First-principles data

LuCuAl (P-62m), (10-10) surface, 6.0 Å film / DFT (PBEsol) / work function: 3.40 eV
WN2(10-11) surface (P6422), 7.9 Å thick film / r2SCAN meta-GGA / ionization energy: 5.71 eV
PdPt14W (P4/mmm), neutral platinum vacancy (site 5 of 5), 32 atoms per supercell / HSE06 hybrid DFT / density of electronic states g(E) within roughly 0.4 eV on either side of the Fermi level: 0.831 states/eV per atom
PdAgTl2Cl6 (Fm-3m), neutral Ag vacancy, 40-atom cell, from the pure elements / r2SCAN+SOC (remark: doubtful: it includes the strain energy of another functional's geometry) / E_f: 0.45 eV
RhSc3(0 1 0) surface (Pnma), 4.2 Å thick film / DFT (PBEsol) / surface energy per unit area: 1.34 J/m²
chalcopyrite SnZnSb2, substitutional silicon on the zinc site, 1 out of 8 / DFT (PBEsol) (remark: doubtful) / cell spin magnetic moment: 0.479 μ_B / largest local magnetic moment (spin contribution): 0.024 μ_B
La4SrBa3N4Se4 (P1) / sX-LDA (remark: doubtful: it includes the strain energy of another functional's geometry) / mixing energy relative to BaLaNSe and SrLaNSe in the Pca21 structure: 7.483 meV atom⁻¹
Y2ZrP3 (I4/mmm), (100) surface, 3.9 Å film / HSEsol+SOC / work function: 3.28 eV
AlMg3Sr4 (P4/mmm), neutral strontium vacancy (8-fold site), 32 atoms per supercell / r2SCAN meta-GGA / mean radial shift ⟨Δr⟩ of the defect's first neighbours (negative if inward): -0.594 angstrom / max. displacement of host atoms: 0.606 angstrom
RbSiH3 (P21/m), (001) surface, 13.2 Å film / r2SCAN meta-GGA / ionization energy: 4.48 eV
Al3InB2P6 (P1), substitutional germanium on the indium site, 1 out of 4 / DFT (PBEsol) / theoretical largest energy gap near the Fermi level: 0.577 eV / theoretical HOMO-LUMO gap: 0.000 eV
HgFeC4N4S4 (I-4) / r2SCAN meta-GGA / a: 11.25 angstrom / c: 4.467 angstrom